DFT results

a (211)-oriented CdCu2O4 surface (I4_1/a) was studied in r²SCAN+U+rVV10, where its γ_surf equals 1.6 J/m^2. Within r²SCAN+rVV10, a (102)-oriented GaBe2CuSe4 surface (I-42m) is found to have a γ_surf of 0.6 J/m^2. Within r2SCAN, a (010)-oriented Al3ScN4 surface (Cm) is found to have a γ_surf of 1.9 J/m^2. a (211)-oriented AgPd surface (Pm-3m) was studied in r2SCAN, where its γ_surf equals 1.4 J/m^2. Within r2SCAN, a (103)-oriented ThCr2Si2-type Co2SmP2 surface is found to have a γ_surf of 1.3 J/m^2. Within r2SCAN, a (01-11)-oriented GaInAu2O4 surface (P-3m1) is found to have a γ_surf of 0.9 J/m^2. Within r²SCAN+U, a (10-14)-oriented ilmenite-type TiZnO3 surface (R-3) is found to have a γ_surf of 0.9 J/m^2. Within r2SCAN, a (010)-oriented Mn2Ag3Sr4O4S4 surface (Ibam) is found to have a γ_surf of 0.8 J/m^2.